Calculated properties

DFT-r2SCAN run on GaInAg2Sr (Imm2, orthorhombic) finished: per-atom electron population of the occupied Ga(4s) states = 1.3, occupied Ga 4s band center relative to the Fermi level = -6.41 eV, per-atom electron population of the occupied Ga(4p) states = 2.7, occupied Ga 4p band center relative to the Fermi level = -2.44 eV